First-principles data

We ran PBEsol on an Y$_5$Au$_4$Al(101) slab in P4/mmm (film thickness 3.5 Å) and found that its WF is 3.29 eV.
When Sn substituting for Si in Sc3CuZn3Si2 in P31m (1 in 6) is calculated with HSE06, the average DOS within approximately ±0.4 eV of the Fermi level is 0.233 states/eV per atom.
When Pd6MnNiS8 in P2/m is calculated with MACE-MPA-0 (machine-learned potential), the shear modulus (VRH average) is 30.07 GPa, the isotropic Young's modulus in the Voigt–Reuss–Hill (VRH) scheme is 82.68 GPa, the highest Γ-point phonon frequency of the simulation cell is 381.3 cm-1, the formation energy referenced to the P42/m phases of Pd$_3$NiS$_4$ and Pd$_3$MnS$_4$ is -0.244 meV/atom, the Poisson's ratio (Hill) is 0.375 and the polycrystalline P-wave velocity is 5.060 km/s.
We ran rMS-RPBEl on Be2Nb3 in P4/mbm and found that its average DOS within approximately ±0.4 eV of the Fermi level is 0.918 states/eV per atom.
We ran r2SCAN on the (010) surface of Ca6Zn5Ga in Cmmm (15.3 Å film) and found that its average nearest-neighbor distance is 3.070 angstrom, its distance between the top and bottom atomic planes of the slab is 13.08 angstrom and its shortest interatomic contact is 2.997 angstrom.
We ran HSE06 on the (110) surface of MoCr in Pm-3m (12.7 Å film) and found that its average DOS within approximately ±0.2 eV of the Fermi level is 0.511 states/eV per atom.
We ran v2-sregTM on a sheet of Ta2NiS4 in P-3m1 (1 layer) and found that its magnetization M is 0.16 μB/atom.
We ran HSE12s+SOC on CaPtAuAl2 in Fmm2 and found that its volume per atom is 19.6 Å^3/atom.